First-principles data

VMn3P4 (Pm) by DFT (r2SCAN) => PDOS(E_F) of vanadium 3d orbitals per eV per atom of V 0.67, PDOS(E_F) of manganese 3d orbitals per eV per atom of Mn 0.61, PDOS(E_F) of phosphorus 3p orbitals per eV per atom of P 0.14
CaPd2As2 (I4/mmm) by DFT (r2SCAN) => PDOS(E_F) of calcium 3d orbitals per eV per atom of Ca 0.22, PDOS(E_F) of palladium 4d orbitals per eV per atom of Pd 0.31, PDOS(E_F) of arsenic 4s orbitals per eV per atom of As 0.040, PDOS(E_F) of arsenic 4p orbitals per eV per atom of As 0.35
K5Zr2F13 (C2/m) by DFT (r2SCAN) => V/N 16.9 Å3/atom
Pd3Ag (Pm-3m) by DFT (r2SCAN) => lightness in the CIE L*a*b* color space 84, colour parameter a* 0.00, color parameter b* 3, chroma (C*_ab) 3
Ni2RhCu (Pmmm) by DFT (r2SCAN) => total magnetic moment per atom 0.57 μB/atom
Ca8ZnSn2 (C2/m) by DFT (r2SCAN) => total magnetic moment per atom 0.10 μB/atom
MnRh4Ge2 (R-3m) by DFT (r2SCAN) => shear modulus G 81.1 GPa, Young's modulus 214 GPa, ν 0.32, density 10 g/cm³, bulk modulus under hydrostatic loading 199 GPa, universal anisotropy 0.05
SrCo3O(PO4)3 (P21/m) by r2SCAN+U => bulk modulus 95 GPa